{"compound": "CuAu-I ordered In0.5Ga0.5As", "system": "Sn(In)-Va(In) pair, an ordered alloy", "method": "HSE06", "remark": "Sn_In–v_In can rearrange into a lower defect; at or just beyond a band edge in HSE06", "(0/+) level relative to the valence band maximum [eV]": -0.08, "donor ionization energy (0/+) [eV]": 0.71}
{"compound": "β-Si3N4", "space_group": "P63/m", "system": "Hf on Si's site next to P on Si's site", "method": "r2SCAN", "(−/+) level relative to the valence band maximum [eV]": 3.07, "(3−/−) level relative to the valence band maximum [eV]": 3.98}
{"compound": "HgBeS2", "space_group": "Pna2_1", "system": "point defect Li(Hg)", "method": "r²SCAN with HSE06 band edges", "(−/+) level relative to the valence band maximum [eV]": 0.47, "(−/+) level's depth below the conduction band minimum [eV]": 2.10}
{"compound": "Li2ScIO6", "space_group": "R3", "system": "O vacancy, site 9b at 0.05 0.68 0.29", "method": "r²SCAN with HSE06 band edges", "remark": "further charges may be stable", "(+/2+) level relative to the valence band maximum [eV]": 1.96, "(+/2+) level's depth below the conduction band minimum [eV]": 2.71, "(0/+) level relative to the valence band maximum [eV]": 2.15, "donor ionization energy (0/+) [eV]": 2.52}
{"compound": "low quartz (silicon(IV) oxide)", "system": "P(Si)-Va(O) pair", "method": "r2SCAN", "remark": "the host may rearrange around P_Si–v_O(+2)", "(+/2+) level relative to the valence band maximum [eV]": 0.45}
{"compound": "monoclinic HfO2", "space_group": "P21/c", "system": "C on Hf's site", "method": "DD-RSH-CAM", "(3+/4+) level relative to the valence band maximum [eV]": 0.88, "(3+/4+) level's depth below the conduction band minimum [eV]": 5.99, "(0/+) level relative to the valence band maximum [eV]": 1.62, "donor ionization energy (0/+) [eV]": 5.25, "(2−/0) level relative to the valence band maximum [eV]": 5.08, "(2−/0) level's depth below the conduction band minimum [eV]": 1.79}
{"compound": "half-Heusler HfCoSb", "space_group": "F-43m", "system": "Co vacancy", "method": "r²SCAN with HSE06 band edges", "(0/+) level relative to the valence band maximum [eV]": 1.44, "donor ionization energy (0/+) [eV]": 0.03}
{"compound": "NaPO3", "space_group": "P-1", "system": "interstitial Na", "method": "HSE06", "remark": "further charges may be stable", "(0/+) level relative to the valence band maximum [eV]": 6.54, "donor ionization energy (0/+) [eV]": 0.66}
{"compound": "cesium hexaiodotellurate(IV) (Cs2TeI6)", "space_group": "Fm-3m", "system": "point defect H(i)", "method": "HSE06", "remark": "further charges may be stable", "(0/+) level relative to the valence band maximum [eV]": 1.29, "donor ionization energy (0/+) [eV]": 0.48, "acceptor ionization energy (−/0) [eV]": 1.75, "(−/0) level's depth below the conduction band minimum [eV]": 0.02}
{"compound": "orthorhombic LaGaO3", "space_group": "Pnma", "system": "N on O's site, site 8d at 0.23 0.54 0.73", "method": "r²SCAN with HSE06 band edges", "acceptor ionization energy (−/0) [eV]": 2.06, "(−/0) level's depth below the conduction band minimum [eV]": 3.35}
{"compound": "gallium mononitride (GaN)", "system": "point defect Cr(i)", "method": "r²SCAN with HSE06 band edges", "remark": "further charges may be stable", "(2+/3+) level relative to the valence band maximum [eV]": 1.62, "(2+/3+) level's depth below the conduction band minimum [eV]": 1.58, "(+/2+) level relative to the valence band maximum [eV]": 2.38, "(+/2+) level's depth below the conduction band minimum [eV]": 0.82}
{"compound": "ordered Ga0.5Al0.5P", "space_group": "P-4m2", "system": "point defect H(i)", "method": "r²SCAN with HSE06 band edges", "(−/+) level relative to the valence band maximum [eV]": 1.20, "(−/+) level's depth below the conduction band minimum [eV]": 1.09}
{"compound": "indium monophosphide (InP)", "system": "point defect Na(In)", "method": "DD-RSH-CAM", "remark": "further charges may be stable", "(2−/−) level relative to the valence band maximum [eV]": 0.70, "(2−/−) level's depth below the conduction band minimum [eV]": 0.75}
{"compound": "ZnSn2O5", "space_group": "Cmcm", "system": "point defect Al(Zn)", "method": "HSE06", "(0/+) level relative to the valence band maximum [eV]": 2.72, "donor ionization energy (0/+) [eV]": 0.02}
{"compound": "CdS", "space_group": "P63mc", "system": "interstitial S", "method": "HSE06", "(+/2+) level relative to the valence band maximum [eV]": 0.45, "(+/2+) level's depth below the conduction band minimum [eV]": 1.71, "(0/+) level relative to the valence band maximum [eV]": 0.57, "donor ionization energy (0/+) [eV]": 1.60}
{"compound": "NaCa2IO6", "space_group": "P21/c", "system": "Li on Ca's site", "method": "r²SCAN with HSE06 band edges", "remark": "further charges may be stable", "acceptor ionization energy (−/0) [eV]": 1.60, "(−/0) level's depth below the conduction band minimum [eV]": 3.28}